Simulation summary

Within r2SCAN+rVV10, a short-circuited TiN(111)/Al<sub>0.67</sub>Sc<sub>0.33</sub>N(0001)/TiN(111) capacitor with a wurtzite film and Ti-terminated electrodes (8 cation planes thick, ordered alloy with zigzag chains of the rarer cation, rock-salt TiN strained to fit the film, abrupt single-domain model, with 1 N removed and 1 O added for each outermost cation at its top interface, polarized away from the top interface, planes counted from the interface that the polarization points away from) (remark: not checked against measurements; the electrode is strained by up to 5.6%) is found to have a layer-resolved density of states at E<sub>F</sub> for cation layer 1 of 0.082 per eV per cation, a layer-resolved density of states at E<sub>F</sub> for cation layer 2 of 0.0055 per eV per cation, a layer-resolved density of states at E<sub>F</sub> for cation layer 3 of 0.00087 per eV per cation, a layer-resolved density of states at E<sub>F</sub> for cation layer 4 of 0.00013 per eV per cation, a layer-resolved density of states at E<sub>F</sub> for cation layer 5 of 0.00021 per eV per cation and a layer-resolved density of states at E<sub>F</sub> for cation layer 6 of 0.00090 per eV per cation.